Computed values

Crystal  Symmetry  Case  Functional  Remark  ω_max(Γ) [cm-1]
CuPt-ordered InP₀.₅As₀.₅  -  +1% (0001) biaxial strain  DFT (PBEsol)  without LO-TO splitting  300
AgYOS  I4̄m2  -  DFT (PBE)  without LO-TO splitting  386